{"compound": "Cd2MgS3", "space_group": "Cm", "method": "PBE+D3(BJ)", "mean electron mass [electron masses]": 0.18}
{"compound": "GeHfN8Si2Sn2", "space_group": "Pm", "method": "PBEsol", "mean electron mass [electron masses]": 0.30}
{"compound": "S4Se5", "space_group": "P1", "method": "PBEsol+D3", "mean electron mass [electron masses]": 0.21}
{"compound": "MoS2Se2W", "space_group": "Pm", "method": "PBE+D3(BJ)", "remark": "doubtful", "mean electron mass [electron masses]": 0.57}
{"compound": "ZrTiN2Cl2", "space_group": "Pmm2", "system": "sheet, 1 layer", "method": "PBE+D3(BJ)", "mean electron mass [electron masses]": 0.32}
{"compound": "ordered AlAs0.25P0.75", "space_group": "P-43m", "method": "LDA", "mean electron mass [electron masses]": 0.29}
{"compound": "Ga9In3S9Se2Te", "space_group": "P31m", "method": "r2SCAN+rVV10", "mean electron mass [electron masses]": 0.19}
{"compound": "Ge2S5Sc2", "space_group": "P-3m1", "method": "LDA", "mean electron mass [electron masses]": 0.35}
{"compound": "Al3As3Ga2P2", "space_group": "Cm", "method": "LDA", "remark": "doubtful", "mean electron mass [electron masses]": 0.33}
{"compound": "Br2CdCl2Zn", "space_group": "Cm", "system": "ultrathin sheet, thickness 1 layer", "method": "SCAN", "mean electron mass [electron masses]": 0.41}
{"compound": "Cl2O2PbSn", "space_group": "Pc", "method": "optB88-vdW", "mean electron mass [electron masses]": 0.86}
{"compound": "BN", "space_group": "P-6m2", "system": "ultrathin sheet, thickness 1 layer", "method": "vdW-DF-cx", "mean electron mass [electron masses]": 0.89}